DFT results

We ran r2SCAN+rVV10 on a surface Hf atom (bonded to 6 O, and to As of the adsorbate; 1.1 Å below the adsorbate-free surface's top heavy atom) beside intact adsorbed AsH3 on hydroxylated (001) surface of monoclinic HfO2 with 7.6 bridging OH groups per nm² (coverage 0.95 per nm²) and found that its distance from Hf to its nearest bonded O neighbour is 1.98 Å, its Hf-O bond length (max) is 2.23 Å and its r(Hf_surf–As_ads) is 3.06 Å.